Simulation summary

| Crystal | System | Theory | Remark | Result |
|---|---|---|---|---|
| clean Cu(111) vs. amorphous HfO2 with 6.7 OH/nm² | initial uptake of HfI4 after the inhibitor trimethoxy(propyl)silane (100 Pa; a layer with a one-molecule gap in each cell wherever it stays), under 10 Pa of precursor | transition-state theory on optB88-vdW//r2SCAN+rVV10 (no better than guessing on published processes) | r2SCAN+rVV10 missed its lab check on sticking probabilities; first steps on ideal surfaces, not a film's selectivity; one patch of a glass that a learned potential made; this approach missed its lab check on selectivity | base-10 logarithm of the uptake rate on Cu(111) relative to HfO2 at 150 °C 0.3 |
| the gas-phase dissociation CoF(CO)3 → CoF(CO)2 + CO | - | B2GP-PLYP-D3(BJ)//ωB97X-D3(BJ) | not checked against measurements; a ground state's spin is unsure; spin-contaminated | energy required to break the bond at T = 0 K 0.98 eV |